Calculated properties

Q: What does r²SCAN molecular dynamics give for a recoiling O atom in InGaZnO4 (layered, Ga/Zn-ordered structure, axes b < a < c, bonded to 3 In and 1 Zn, 182-atom cell at 0 K, kicked about 3° off [010], 43° from pointing at a bonded neighbour, on a line that passes 0.2 Å from the O atom 3.3 Å ahead, one trajectory after a recoil of 14.3 eV)?
A: The final distance of the struck atom from its site is 3.7 Å.